First-principles data

O impurity at the Σ5 (310)[001] symmetric tilt grain boundary in face-centered cubic Al, areal solute density 1/1.01 nm⁻² / PBEsol (remark: only its sign in r2SCAN was checked against measurements) / change in ideal work of separation per segregant atom, Rice-Wang thermodynamic model, segregant at its most favourable site on either fracture surface (negative if embrittling): -0.32 eV